r2SCAN run on Ca₂Ga₄PdPt₃ (P4̄m2, #115) finished: formation energy = -0.93 eV per atom
r2SCAN shifted to the HSE06 gap run on Mg₂Na₃NpO₆ (C2/m, #12) finished: absorption threshold for vertical transitions at α = 1 μm⁻¹ = 3.23 eV, calculated onset–gap separation (E_onset − E_gap) = 0.14 eV, absorption threshold for vertical transitions at α = 10 μm⁻¹ = 5.81 eV, direct contribution to the absorption coefficient at 589 nm = 0.00 per μm, ideal PCE at 0.5 μm absorber thickness (direct transitions only) = 1.4 %
r2SCAN+rVV10 run on CuNiMnSe3 (P21/m) finished: ω_p = 2.44 eV, r.m.s. Fermi speed = 3.14 ×10⁵ m/s, ρ·λ = 27.9 ×10⁻¹⁶ Ω m², ω_p,min = 1.39 eV, max. plasma freq. = 3.57 eV, ρλ along the most favorable axis = 13.7 ×10⁻¹⁶ Ω m²
r2SCAN run on LiP₇ (I4₁/acd, #142) finished: average volume per atom = 21.4 Å³ per atom
r2SCAN+U run on Fe₂O₇Ta₂ (C2/m, #12) finished: average volume per atom = 13.9 Å³ per atom
r2SCAN run on IrLa₂Zn₂ (C2/m, #12), 193Ir Mössbauer spectrum finished: δ_IS (Ir, rel. to Ir metal) = 2.01 mm/s
r2SCAN run on GaNi₂Sc (P6₃/mmc, #194) finished: 3d orbital population per Sc atom (occupied states) = 1.9, centre of gravity of the occupied Sc 3d states with respect to the Fermi energy = -2.13 eV, 3d orbital population per Ni atom (occupied states) = 8.9, centre of gravity of the occupied Ni 3d states with respect to the Fermi energy = -1.88 eV, 4s orbital population per Ga atom (occupied states) = 1.3, centre of gravity of the occupied Ga 4s states with respect to the Fermi energy = -7.12 eV
r2SCAN run on Pd₂Pt₃Rh (P4/mmm, #123) finished: net spin moment = 0.43 Bohr magnetons per atom